formula; space group; case; functional; remark; result
reaction CH3* → CH2* + H* on Si-terminated PtSi(011) (axes b < a < c) precovered with 15.8 Si per nm²; -; 1.58 nm² of surface per periodic cell; optB88-vdW//rev-vdW-DF2; "the same calculation in rev-vdW-DF2 missed its lab check on clean surfaces' barriers; the barrier may be too high, as the path starts above the reactants' lowest state; the surface itself rearranges; the search may have missed a lower arrangement of the layer"; transition-state energy relative to that on the clean surface, both referenced to the gas phase 0.33 eV
amorphous Si3N4 with NH2 and NH surface densities of 4.3 and 4.3 nm⁻²; -; etch step (*N)2(*NH)SiF + HCl(g) → (*N)(*NH)SiClF + *NH (HCl breaking the Si-N back bond (to *N)), Si site with initial bond lengths Si-F 1.61 Å and Si-N 1.70, 1.78, 1.82 Å, breaking the 1.78 Å bond, 1.16 nm² cell; r2SCAN+rVV10; "not checked against measurements; its edge-sharing tetrahedra may be unusually reactive; one patch of a glass that a learned potential made; one site of one small amorphous model; the surface is metastable, as it has a lower form"; ΔE_rxn from isolated reactants to product -0.89 eV
GaAlAs2 (P-4m2) with a substitutional Zn concentration of 6.8×10²⁰/cm³ (6.25% of Ga lattice sites); -; neutral dopants arranged periodically in an ordered alloy, fixed undoped r2SCAN cell, without spin-orbit interaction; DFT (r2SCAN); the same calculation in HSE06 missed its lab check; theoretical bandgap shift upon doping, measured between the host-like band edges -0.004 eV
stibnite (S3Sb2); -; interstitial magnesium atom (Mg_i); hybrid DFT (HSE06); "a lower state may be missing; this method missed its lab check"; "ε(2+/0) − E_v 1.33 eV; E_c − ε(2+/0) 0.51 eV"
•N≡Ga2Al dangling bond with an added F, near the interface of Si3N4 on polar-face Al0.25Ga0.75N; -; in the Al0.25Ga0.75N, 1.0 Å away from interface 2 with Si3N4, nitrogen face (000-1); hybrid DFT (HSE06); "one site in one model; the defect moves or rebonds away from this site; the site was built around H, so may be tight; a lower structure may be missing; the passivant doesn't stay bonded at the defect; a nearby site is lower; a lower state of another sort isn't counted; its depth differs with its charge; not checked against measurements"; F dissociation energy to an interstitial site 6.0 Å into Al0.25Ga0.75N, E_F at E_V of Al0.25Ga0.75N (positive if bound) 2.07 eV
reaction SiH4* + F* → SiH3* + HF* on Si-terminated IrSi(011) (axes b < a < c) precovered with 5.1 F per nm²; -; 1.57 nm² of surface per periodic cell; harmonic transition-state theory on rev-vdW-DF2; "this method missed its lab check on clean surfaces' barriers; the barrier may be too high, as the path starts above the reactants' lowest state; DFT didn't follow the whole path"; 300 °C reverse rate constant per site at unit coverages, log10(k/s⁻¹) -6.0
Si2H6* on Cl-precovered Ir(111), 7.8 Cl nm⁻²; -; 1.03 nm² of surface per periodic cell; RPBE//rev-vdW-DF2; "the same calculation in rev-vdW-DF2 missed its lab check on clean surfaces; the layer rearranges into a higher form than its reference, and a lower one may exist; a pose with a barely broken bond is lower; an adsorbed state may be short-lived; it may split as it lands; the search may have missed a lower arrangement of the layer"; adsorption energy (negative values indicate binding) 0.64 eV
monoclinic ZrO2; P21/c; Ni on Zr's site, charge -1, spin 1/2, about C1 symmetry, nucleus: Ni with 6 O at 1.86 to 2.19 Å, part of the defect and with the most spin; PBEsol on HSE06 geometries; not checked against measurements; C_Q(⁶¹Ni) -32.5 MHz
α-Al2O3; R-3c; yttrium at the aluminum position paired with carbon at the aluminum position (Y_Al–C_Al), most stable configuration of each charge state; DFT (r2SCAN); not checked against measurements; "V_rel (q = +1, E_F = VBM) 15.4 Å3; relaxation volume in charge state +1 with the Fermi level at the conduction band minimum 23.4 Å3; biaxial strain coefficient of the formation energy ((001) plane, tensile strain positive) in charge state +1, Fermi energy at the valence-band maximum -234 meV/%; strain derivative of the defect formation energy for uniaxial stress along [100] (tensile strain positive), charge state +1, E_F at the VBM, minimum over defect orientations -119 meV/%; formation energy change per unit tensile strain under [100] uniaxial stress, highest value over orientations, q = +1, E_F at the valence band maximum -45 meV/%"
amorphous In-Zn oxide (In:Zn = 1:2); -; "In atom (bonded to 6 O; 3.78 Å from the defect) at interstitial H (charge -1; as H on metal; nearest metals Zn at 1.9 Å, In at 1.9 Å, Zn at 1.9 Å, Zn at 3.2 Å and Zn at 3.2 Å)"; HSE06 on r2SCAN geometries; "such values missed their lab check, which had only other elements; a learned potential made the glass; usually not the lowest form at this charge; includes a lasting rearrangement of the glass"; ¹¹⁵In C_Q -166 MHz
decomposition of adsorbed Ti(CH3)Cl3 to adsorbed Ti(CH2)Cl3 and adsorbed H on aluminum-terminated Al3Ti(110) with 17.1 preadsorbed aluminum atoms per square nanometer; -; 1.4 nm² of surface per periodic cell; RPBE//rev-vdW-DF2; "the clean surface was searched harder than the layer; DFT didn't follow the whole path"; transition-state energy relative to that on the clean surface, both referenced to the gas phase 0.62 eV
Al(Me-amd)(C2H5) adsorbate on Al-terminated Ni2Al3(10-11); -; Me-amd: N,N'-dimethylacetamidinate; rev-vdW-DF2; -; "work function change upon adsorption at one adsorbate per 1.21 nm² -0.38 eV; highest unscaled harmonic adsorbate frequency ω_max 3002 cm⁻¹"
rupture of the B-O bond in the BSG cluster model BF2-OSi(OH)3 by 2HF (aq); -; extra explicit H2O: 3, etchant: 1 mol/L, preassociated, mechanism: associative; ωB97M-V/SMD//B3LYP-D4; "this method missed its lab check; rough, as its top isn't a saddle"; "ΔG‡ component at 25 °C from the electronic energy in vacuum 111.3 kJ mol⁻¹; continuum solvation contribution to the Gibbs energy of activation at 25 °C -19.2 kJ mol⁻¹; ZPE contribution to ΔG‡ at 25 °C -7.2 kJ mol⁻¹; thermal enthalpy contribution to the Gibbs free energy of activation at 25 °C 5.3 kJ mol⁻¹; activation entropy term −TΔS‡ at 25 °C -13.4 kJ mol⁻¹"
amorphous In-Ga-Zn-O (In:Ga:Zn = 3:2:1); -; "Zn atom (bonded to 4 O; 3.75 Å from the defect) at an O vacancy (charge 0; the missing O was bonded to 1 In, 1 Ga and 1 Zn; nearest metals Zn at 1.6 Å, Ga at 1.6 Å, In at 2.2 Å, Ga at 3.2 Å and Ga at 3.7 Å)"; DFT (r2SCAN); "not checked against measurements; a learned potential made the glass; with the core hole its sign may differ"; "initial-state ΔBE(Zn 1s) vs. the Zn mean in the defect-free film 0.20 eV; initial-state Zn 1s core-level shift (CLS) from the same atom's binding energy in the pristine structure -0.02 eV"
Al,P-codoped polar orthorhombic HfO2 (Pca2₁) with 3.12% Al and 3.12% P on the cation sites; -; zero stress, single Hf30AlPO64 SQS, single domain, axis 1 ∥ long axis, axis 3 ∥ P (fluorite reference); hybrid DFT (HSE06); "not checked against measurements; a more distorted form of the stress-free polar phase is lower"; "d33 -1.8 pm/V; d31 -9.0 pm/V; d32 -1.9 pm/V; d15 -7.2 pm/V; d24 6.8 pm/V; d33,f of a substrate-clamped film along the c axis -4.25 pm/V"
Mn-substituted wurtzite ZnO (25% cation-site substitution); -; 0 GPa, one Zn36Mn12O48 quasirandom supercell, spatially uniform +P to −P switching through P6_3/mmc; HSE06 on r2SCAN+rVV10 geometries; "an electronic state is unsure; a structure has almost no gap, so the k-mesh may be too coarse"; theoretical electronic band gap (at the transition state) 0.94 eV
hexagonal GaN; -; zinc at the gallium position paired with aluminum at the gallium position (Zn_Ga–Al_Ga), total magnetic moment 1 μB for q = 0 and 0 μB for q = -1; hybrid DFT (HSE06); such barriers missed their lab check, and real ones can be far lower; classical electron capture barrier at charge 0 from the configuration coordinate diagram 1.36 eV
MgAl2O4 spinel; Fd-3m; interstitial Ag, with the pure elements as reservoirs; r2SCAN with HSE06 band edges; "a lower state may be missing; not checked against measurements"; "formation energy (E_F = E_g/2) 6.60 eV; favoured charge state with the Fermi energy at the middle of the band gap 1 e"
arsenic vacancy (V_As) in the vicinity of the HfO2/GaAs(110) interface; -; interface 1 (HfO2 on the upper (110) face of GaAs), 7.1 Å into GaAs, bonded to 4 Ga; hybrid DFT (HSE06); "one site in one model; a metastable level; this method missed its lab check; includes rebonding"; "vertical charge transition level above the GaAs VBM (charge +1 → 0) 1.18 eV; reorganisation energy released in charge state 0 after vertical charge transition from +1 0.44 eV; vertical charge transition level above the GaAs VBM (charge 0 → +1) 0.31 eV; reorganisation energy released in charge state +1 after vertical charge transition from 0 0.43 eV; configuration-coordinate difference ΔQ between the +1 and 0 charge states 5.6 amu^½ Å"
rock-salt PbSe; Fm-3m; W on Pb's site; r2SCAN+rVV10; -; "minimum W–Se interatomic distance in charge state +1 2.64 Å; tungsten displacement from the lattice site in the +1 charge state 0.05 Å"
amorphous In-Ga oxide (In:Ga = 1:2); -; "O atom (bonded to 1 In and 3 Ga; to 3 Ga without the defect; 2.43 Å from the defect) at interstitial H (charge -1; as H on metal; nearest metals Ga at 1.7 Å, In at 2.1 Å, Ga at 2.5 Å, Ga at 3.1 Å and Ga at 3.4 Å)"; DFT (r2SCAN); "not checked against measurements; a learned potential made the glass; usually not the lowest form at this charge; without the cell's charged background, about 0.2 eV higher per unit of positive charge; with the core hole its sign may differ"; "initial-state ΔBE(O 1s) vs. the O mean in the defect-free film 0.45 eV; initial-state O 1s core-level shift (CLS) from the same atom's binding energy in the pristine structure -0.31 eV"
Al vacancy near the pseudomorphic Al0.25Ga0.75N/GaN(0001) interface; -; 4.2 Å from interface 1 toward the Al0.25Ga0.75N interior, Ga-face ((0001)) GaN abutting Al0.25Ga0.75N, 4 N neighbour shell; TASK; "one site in one model; the defect moves or rebonds away from this site; the same calculation in HSE06 missed its lab check"; effective correlation energy U_eff at charge state +3 1.09 eV
trigonal CW2; P-31m; F bound to the W vacancy, F coordination: 3 W + 1 C; DFT (r2SCAN); -; "d_min(F-W) 2.08 Å; d_min(F-C) 2.34 Å; off-center displacement of F from the vacancy at the nearest ideal W site 1.33 Å"
reaction Ru(chd)(CO)3* → Ru(chd)(CO)2* + CO* on Ru(10-15) precovered with 5.9 NH per nm²; -; 1.69 nm² cell, chd: 1,3-cyclohexadiene; r2SCAN+rVV10//rev-vdW-DF2; "the same calculation in rev-vdW-DF2 missed its lab check on clean surfaces' barriers; the layer rearranges into a higher form than its reference, and a lower one may exist; the search may have missed a lower arrangement of the layer; the clean surface was searched harder than the layer; it binds differently on the clean surface"; transition-state energy relative to that on the clean surface, both referenced to the gas phase 1.66 eV